* AlB2-type MgB2, +4.5% shear strain between [1-100] and [11-20]: hybrid DFT (HSE06) DOS within ~0.2 eV of E_F 0.177 states/eV per atom, Fermi-surface average of v_F 9.811 10⁵ m/s, strain energy 10.32 meV per atom, shearing stress (τ) 8.839 GPa